Crystal & Symmetry & System & Functional & Energy of substitution [eV] \\
\hline
Cu$_{2}$ZnSnSSe$_{3}$ & P1 & Pb$_{\mathrm{Sn}}$, site fraction 1/4 & MACE-MPA-0+D3(BJ) (machine-learned potential) & 0.8 \\
Co2AuS4 & I41/amd & Cu substituting for Au, 1 in 4 & r2SCAN+rVV10 & -0.9 \\